We ran harmonic transition-state theory on r2SCAN+rVV10//rev-vdW-DF2 on the decomposition of chemisorbed or physisorbed SiHCl3 to surface-bound SiCl3 and H on Si/Ti-terminated Ti5Si3(0001) (remark: the same calculation in rev-vdW-DF2 missed its lab check on barriers; run without spin, with rev-vdW-DF2's change with spin added; the program warned about an electronic state; it probably has a faster way to split) and found that its log10 of the rate constant of the forward reaction in s⁻¹ at 200 °C is 9.7, its log10 of the rate constant of the forward reaction in s⁻¹ at 300 °C is 10.2, its log10 of the rate constant of the forward reaction in s⁻¹ at 400 °C is 10.6, its log10(k_rev/s⁻¹) at 300 °C, per site at unit coverages is -3.0 and its log10 of the reactive sticking probability at 300 °C is 0.0.
When CO bound to the Si-terminated (210) face of HfSi (unit cell with b < c < a) is calculated with detailed balance with unit sticking on RPBE//rev-vdW-DF2 (remark: the same calculation in rev-vdW-DF2 missed its lab check on binding energies), the common logarithm of the desorption rate coefficient k_des in s⁻¹ at 200 °C is 8.1, the common logarithm of the desorption rate coefficient k_des in s⁻¹ at 300 °C is 9.6 and the common logarithm of the desorption rate coefficient k_des in s⁻¹ at 400 °C is 10.5.
We ran r2SCAN on a Ga atom (bonded to 3 O and 1 H; to 4 O without the defect; 1.74 Å from the defect) at an O vacancy holding one H (charge +1; as H on metal; the missing O was bonded to 3 Ga; nearest metals Ga at 1.8 Å, Ga at 1.8 Å, Ga at 3.3 Å, Ga at 3.4 Å and Ga at 3.4 Å) in amorphous In-Ga-Zn oxide (In:Ga:Zn = 1:3:2) (remark: not checked against measurements; a learned potential made the glass; without the cell's charged background, about 0.2 eV higher per unit of positive charge; with the core hole its sign may differ) and found that its Ga 1s BE shift (initial state only) vs. mean Ga BE of the defect-free film is 0.73 eV and its initial-state chemical shift of the Ga 1s XPS binding energy from the same atom's defect-free value is 0.47 eV.
When an In atom (bonded to 5 O; 3.78 Å from the defect) at interstitial H (charge -1; as a hydroxyl; nearest metals In at 2.5 Å, Zn at 2.7 Å, Zn at 2.7 Å, In at 3.6 Å and Ga at 3.6 Å) in low-density a-InGaZnO4 (ρ = 4.75 g/cm³) is calculated with r2SCAN (remark: not checked against measurements; a learned potential made the glass; metals trap two of the electrons, and in HSE06 such forms are almost never as stable as charge +1; without the cell's charged background, about 0.2 eV higher per unit of positive charge; with the core hole its sign may differ), the In 1s BE shift (initial state only) vs. mean In BE of the defect-free film is -0.59 eV and the initial-state chemical shift of the In 1s XPS binding energy from the same atom's defect-free value is -0.17 eV.
When a near-interface Si dangling bond (three N neighbours) with an extra H, Si3N4 on polar-face GaN (1.0 Å deep in a-Si3N4 on N-face GaN (000-1), interface 2) is calculated with r2SCAN (remark: one site in one model; a lower structure may be missing; not checked against measurements), the binding energy of H referenced to interstitial H (1.8 Å into the amorphous Si3N4), Fermi energy at the CBM of GaN, positive = bound is 1.10 eV.
We ran LAK on r2SCAN geometries on an In atom (bonded to 6 O; 3.66 Å from the defect) at interstitial H (charge -1; as H on metal; nearest metals Zn at 1.7 Å, Zn at 1.8 Å, Zn at 2.8 Å, Zn at 3.0 Å and In at 3.0 Å) in In-Ga-Zn oxide (amorphous, 1:1:2 metal atomic ratio) (remark: such values missed their lab check, which had only other elements; a learned potential made the glass; usually not the lowest form at this charge) and found that its quadrupole coupling constant C_Q of ¹¹⁵In is -258 MHz.
When the reaction H2S(g) → S(surface) + H2(g) on S-covered Mo(211) at a coverage of 2.1 S atoms/nm², starting from the clean surface (A = 0.97 nm² per surface cell) is calculated with RPBE//r2SCAN+rVV10 (remark: r2SCAN+rVV10 missed its lab check; r2SCAN+rVV10's magnetism here may be an artefact), the mean energy of reaction for building up this coverage from zero is -2.30 eV.
We ran LC-ωPBE-D3(BJ)/SMD//B3LYP-D4 on the aqueous-phase reaction of H2O2 with the tin silicate model cluster SnF3–OSi(OH)3 that breaks the Sn–O bond but preserves the O–O bond (plus 3 explicit H2O, etchant conc. 1 M, route beginning with attachment of the incoming group to the metal) (remark: this method missed its lab check; the change with temperature is unreliable; the metal has fewer neighbors than in many solids, so may react far more easily than its film; the metal may hold too few waters; ωB97M-V's barriers on metals are below measured ones; forms with a further bridge, which can be much lower, were left out) and found that its log10 of the pseudo-first-order Eyring rate constant per bond in s⁻¹ at 80 °C and 1 mol/L etchant is 2.5.
We ran rev-vdW-DF2 on the reaction Rh(CH2CHCH2)(CO)2* → Rh(CH2CHCH2)(CO)* + CO* on Si-terminated MnP-type RhSi(011) (axes b < a < c) precovered with 3.8 CH2CHCH2 per nm² (1.58 nm² cell) (remark: the layer has a lower arrangement that the search missed; the layer rearranges into a higher form than its reference, and a lower one may exist) and found that its d(Rh–C) at the transition state for the bond being cleaved is 3.46 Å, its ν‡ (magnitude of the imaginary frequency, fixed slab) is 122 cm^-1, its total net Bader charge of the adsorbed species in the TS geometry is -1.47 e and its zero-point energy contribution to the forward activation barrier is -0.08 eV.
When F trapped at a vacancy in Au [Fm-3m] (vacancies in equilibrium, under 1 bar each of HF and H2, if no compound forms) is calculated with RPBE on rescaled r2SCAN geometries (remark: not checked against measurements; it has a very soft mode at the vacancy, so its vibrations are rough), the log10 of the equilibrium concentration of dissolved F in atoms per host atom at 100 °C is -28.4, the log10 of the equilibrium concentration of dissolved F in atoms per host atom at 400 °C is -16.9 and the log10 of the equilibrium concentration of dissolved F in atoms per host atom at 800 °C is -11.5.
We ran r2SCAN on a substitutional tungsten impurity at the hafnium site in orthorhombic HfO2 [Pca21] (M_tot = 1 μ_B at q = +1, M_tot = 2 μ_B at q = 0) (remark: such values missed their lab check) and found that its lattice relaxation energy in charge state +1, starting from the relaxed structure of charge state 0 is 0.87 eV, its Huang–Rhys factor for lattice relaxation after the charge-state change 0 → +1, evaluated in charge state +1 is 17, its effective vibrational energy ħΩ of the charge +1 state along the +1/0 configuration coordinate is 44 meV, its lattice relaxation energy in charge state 0, starting from the relaxed structure of charge state +1 is 0.88 eV, its Huang–Rhys factor for lattice relaxation after the charge-state change +1 → 0, evaluated in charge state 0 is 17 and its effective vibrational energy ħΩ of the charge 0 state along the +1/0 configuration coordinate is 43 meV.
We ran r2SCAN+rVV10 on a 5-atom Re cluster on bare β-Si3N4(0001) (lowest form found, unreacted with the surface) (remark: this method missed its lab check; the surface is metastable, as it has a lower form; the flat form isn't level) and found that its binding energy per atom relative to isolated adatoms (positive = bound) is 0.40 eV, its energy required to detach a single atom from the cluster onto the bare surface as an isolated adatom is -0.35 eV, its energy per metal atom referenced to the bulk phase of the metal is 1.81 eV and its mean adsorption energy per atom relative to free atoms (positive = exothermic) is 6.15 eV.
When an O vacancy decorated with 2 H atoms in the interfacial region of orthorhombic Hf0.5Zr0.5O2(100) on amorphous SiO2 (at a depth of 5.9 Å in orthorhombic Hf0.5Zr0.5O2, measured from interface 1) is calculated with r2SCAN (remark: one site in one model; a metastable level in HSE06; the passivant doesn't stay bonded at the defect; the same calculation in HSE06 missed its lab check), the (+4/+3) charge transition level above the VBM of orthorhombic Hf0.5Zr0.5O2 is 2.75 eV and the (+3/+2) charge transition level above the VBM of orthorhombic Hf0.5Zr0.5O2 is 0.63 eV.
We ran transition-state theory with Eckart tunneling on r2SCAN-D4//ωB97X-D3(BJ) on the gas-phase protolysis RhF6 + (CH3)3CNH2 → Rh((CH3)3CNH)F5 + HF (remark: the same calculation in ωB97M-V missed its lab check on rates; in ωB97M-V at 300 °C it's limited by collisions, so only an upper bound; overstated, as the saddle lies below the reactants) and found that its log₁₀[k_∞(100 °C)/(cm³ molec⁻¹ s⁻¹)] is -11.0, its log₁₀[k_∞(200 °C)/(cm³ molec⁻¹ s⁻¹)] is -11.5, its log₁₀[k_∞(300 °C)/(cm³ molec⁻¹ s⁻¹)] is -11.8 and its log₁₀[k_∞(400 °C)/(cm³ molec⁻¹ s⁻¹)] is -11.9.
We ran r2SCAN+rVV10 on the 6-cation-layer free-standing (10-10) slab of hexagonal wurtzite ZnO (P63mc) (2×1 cell, bare faces, 1 gallium in place of zinc and 1 nitrogen in place of oxygen per 34 Å² cell, dopants in the second cation layer) (remark: this method missed its lab check) and found that its Ga segregation energy from the middle of the slab, negative values favourable is -0.099 eV per Ga.
We ran HSE06 on S on N's site next to a vacancy of N in BN [F-43m] (charge +1, spin 1/2, about Cs symmetry, nucleus: B with 3 N at 1.54 to 1.66 Å and 1 B at 2.00 Å, 2.71 Å from the atom with the most spin) (remark: a lower, rearranged state exists; in a test radical the isotropic part was over 25% off the all-electron value) and found that its principal ¹¹B hyperfine coupling constant of smallest magnitude is 56.1 MHz, its ¹¹B principal hyperfine component A_2 (intermediate in magnitude) is 57.6 MHz, its principal ¹¹B hyperfine coupling constant with the largest absolute value is 85.2 MHz and its core spin-polarisation contribution to the ¹¹B Fermi contact term is -8.12 MHz.
We ran RPBE on rescaled r2SCAN geometries on a free-standing 3.15 nm thick (100) film of PtAl2 [Fm-3m] (21 atomic layers, both faces Al-terminated) and found that its DOS at E_F is 0.390 states/(eV atom).
When Hf(CpH)Cp adsorbed on Hf/N-terminated HfN(100) is calculated with r2SCAN+rVV10//rev-vdW-DF2 (remark: the same calculation in rev-vdW-DF2 missed its lab check), the formation energy relative to Hf(s), CH4(g) and H2(g) is 10.10 eV.
When CH3CH2CH2* → CH3CH2CH* + H* on the Si-terminated Mo5Si3(110) surface is calculated with optB88-vdW//rev-vdW-DF2 (remark: not checked against measurements), the reaction energy at infinite separation of the adsorbed species is -0.09 eV.
When a free-standing (100) film of 7 cation layers cut from rock salt (Fm-3m) MgO (3×3 cell, bare, doped with 1 Ba for Mg per 79 Å² cell, dopants in the outermost cation layer) is calculated with PBEsol on r2SCAN+rVV10 geometries (remark: the same calculation in r2SCAN+rVV10 missed its lab check), the Ba segregation energy, middle-of-film reference, negative if energetically favored is -5.022 eV per Ba.
We ran ωB97M-V with measured sublimation enthalpies and rev-vdW-DF2's formation energy of the solid on the net deposition reaction MoBr4 (g) + 6 Si2Cl6 (g) -> MoSi2 (s) + 4 SiBrCl3 (g) + 6 SiCl4 (g) (remark: this method missed its lab check) and found that its ΔH(298 K) of reaction is -5.74 eV.
We ran r2SCAN+rVV10 on the ligand transfer F* + SnCl4 → Cl* + SnFCl3, which hands Cl to a top In atom (originally bonded to 3 O and 3 F) on fluorinated In2O3(111) surface of the bixbyite phase at a F coverage of 3.4 nm⁻² (A = 1.78 nm² per surface cell) (remark: not checked against measurements) and found that its energy of reaction between the separated reactants and the separated products is -0.06 eV, its ΔE_rxn (separated reactants → adsorbed products, before desorption) is -1.47 eV and its desorption energy of the gaseous reaction product is 1.41 eV.
When F on O's site next to Y on Al's site in alpha-Al2O3 [R-3c] (charge 0, spin 1/2, about C1 symmetry, nucleus: O with 4 Al at 1.87 to 2.07 Å, 2.97 Å from the atom with the most spin) is calculated with DD-PBE0 on HSE06 geometries (remark: this charge is never the stable one), the a_iso(¹⁷O) is -65.4 MHz, the anisotropic part b of the ¹⁷O hyperfine interaction (A∥ = a_iso + 2b) is -4.72 MHz, the oxygen-17 quadrupole coupling constant (QCC) is 2.18 MHz and the Voronoi spin population of the atom is 0.044 electrons.
When the reaction Zr(DME)* + 4 F* → Zr vacancy + ZrF4(DME)(g) (DME = 1,2-dimethoxyethane) at a top Zr atom (originally bonded to 6 F) on β-ZrF4(100) (1.54 nm² cell) is calculated with r2SCAN+rVV10 (remark: not checked against measurements), the E_des(etch product) is 3.86 eV.